{"formula": "substitutional Co on the Al sublattice at the Σ3 (112)/[1-10] STGB in L1_2 Al3Sc", "case": "substituting for Al 1.8 Å from the boundary plane, one solute atom per 1.64 nm²", "xc": "r²SCAN", "remark": "not checked against measurements", "segregation energy E_seg (zero: solute substituting in bulk Al3Sc, negative: bound) [eV]": 0.11}
{"formula": "bare Al(111)", "case": "ordered monolayer of the alcohol C4H10O (R-OH → RO* + ½ H2, R = butyl)", "xc": "BEEF-vdW on rev-vdW-DF2 geometries", "remark": "not checked against measurements; a thicker slab binds a little more weakly; a small difference, which magnifies errors", "grafting energy per additional molecule between grafting densities of 3.63 and 4.15 nm⁻² (negative = favourable) [eV]": -0.8, "grafting energy per additional molecule between grafting densities of 4.15 and 4.84 nm⁻² (negative = favourable) [eV]": -0.8}
{"formula": "amorphous mixed oxide of indium, gallium and zinc in the atomic proportions 1:4:1", "case": "O atom (neighbours Ga at 1.87 Å (which has 5 O), Ga at 1.92 Å (5 O), In at 2.10 Å (5 O)), defect-free, quenched sample 8, 1 eV broadening, energy scale calibrated to ZnO's measured peak", "xc": "LAK with a full core hole on r2SCAN geometries", "remark": "such values missed their lab check; a learned potential made the glass", "rising-edge energy at 0.25 Mb in the O K-edge absorption spectrum [eV]": 532.60, "O K-edge XAS intensity-weighted average energy (IWAE, 528–548 eV) [eV]": 538.70, "photon energy of the 1st of 2 absorption maxima at the oxygen K edge [eV]": 535.5, "O K-edge XAS peak position (peak 2 of 2) [eV]": 538.5}
{"formula": "Al3Os2", "sg": "I4/mmm, no. 139", "case": "unsupported nanowire of diameter 0.99 nm with its axis along [110], made, 25 atoms per repeat, as Al15Os10", "xc": "r²SCAN", "remark": "partly reconstructed from the ideal cut; magnetic here, unlike the bulk, perhaps spuriously; functionals differ widely on its moments; another spin state competes", "density of states at the Fermi level [states/(eV atom)]": 0.423}
{"formula": "Si(110) with adsorbed H covering the rest of the surface", "case": "band of the symmetric Ga-C stretch of CH3 bonded to Ga (one mode per cell) at the reacting site after the step Ga(CH3)3(g) → Ga(CH3)2* + CH3* (at two bonded surface atoms (bare Si and bare Si)), 1.3 nm² cell", "xc": "PBEsol", "remark": "not checked against measurements; the product may have lower forms", "infrared intensity per cell for polarization perpendicular to the surface [km/mol]": 12}
{"formula": "amorphous indium gallium oxide with an atomic In:Ga ratio of 3:1", "case": "In atom (bonded to 5 O and 1 H; to 5 O without the defect; 2.00 Å from the defect) at an O vacancy holding one H (charge +1; as H on metal; the missing O was bonded to 3 In; nearest metals In at 2.2 Å, In at 2.5 Å, In at 2.6 Å, In at 2.8 Å and Ga at 3.0 Å)", "xc": "r²SCAN", "remark": "such values missed their lab check, which had only other elements; a learned potential made the glass", "¹¹⁵In C_Q [MHz]": -183, "electric field gradient asymmetry parameter": 0.17}
{"formula": "wurtzite beryllium oxide", "sg": "P63mc, no. 186", "case": "interstitial titanium (Ti_{i}), in the lowest form on its migration path", "xc": "HSE06", "remark": "the supercell may bias an open shell's anisotropy; not checked against measurements", "lowest of the three principal elastic dipole components, charge +2, Fermi level pinned to the VBM (positive = lattice dilation) [eV]": 24.9, "intermediate principal value of the force dipole tensor (elastic dipole, positive for dilation of the crystal) in the +2 charge state, E_F at the valence band top [eV]": 25.3, "largest elastic dipole eigenvalue at charge +2, Fermi energy at the valence-band maximum (positive if the lattice expands) [eV]": 32.0}
{"formula": "diamond-cubic germanium", "case": "substitutional bismuth impurity next to a substitutional gallium impurity (BiGe–GaGe), in its lowest form at each charge", "xc": "HSE06", "defect relaxation volume for q = 0 [Å^3]": 16.4, "biaxial strain coefficient of the formation energy, (001) plane, tensile strain positive, charge state q = 0 [meV/%]": -96, "strain derivative of the defect formation energy under uniaxial tension along [110], charge state 0 [meV/%]": -47}